We ran GGA-PBEsol on triclinic HfSe₈W₃ (No. 1) and found that its volume per atom is 19 Å³ per atom.